Calculated properties

Task: estimate the PBE0-D3(BJ)/SMD//B3LYP-D4 with no outer waters result for the reaction [Al(H2O)6]³⁺ + C5H7O2⁻ ⇌ [Al(C5H7O2)(H2O)4]²⁺ + 2 H2O in aqueous solution (ligand, in any protonation state: acetylacetonate) (remark: the same calculation in ωB97M-V/SMD missed its lab check; the method's mean absolute error on like measurements is 8.8 log units).
Answer: base-10 logarithm of the binding constant K at 25 °C 24.5

Q: What does r²SCAN-D4/SMD//B3LYP-D4 with 12 explicit outer waters give for the aqueous-phase ligand exchange equilibrium [Fe(H2O)6]³⁺ + CH5N ⇄ [Fe(CH5N)(H2O)5]³⁺ + H2O (ligand, in any protonation state: methylamine) (remark: the same calculation in ωB97M-V/SMD missed its lab check; the method's mean absolute error on like measurements is 1.9 log units)?
A: The base-10 logarithm of the binding constant K at 25 °C is 1.9.

Q: What does r²SCAN-D4/SMD//B3LYP-D4 with no outer waters give for the reaction [Ga(H2O)6]³⁺ + C3H6NO3⁻ ⇌ [Ga(C3H6NO3)(H2O)4]²⁺ + 2 H2O in aqueous solution (ligand, in any protonation state: L-serinate) (remark: the same calculation in ωB97M-V/SMD missed its lab check; the method's mean absolute error on like measurements is 8.8 log units)?
A: The base-10 logarithm of the binding constant K at 25 °C is 22.3.

Q: What does PBE0-D3(BJ)/SMD//B3LYP-D4 with no outer waters give for the aqueous equilibrium [Cu(HO2)2(H2O)3] + HO2⁻ ⇌ [Cu(HO2)3(H2O)]⁻ + 2 H2O (ligand, in any protonation state: peroxide) (remark: the same calculation in ωB97M-V/SMD missed its lab check; the method's mean absolute error on like measurements is 8.8 log units)?
A: The base-10 logarithm of the binding constant K at 25 °C is 10.5.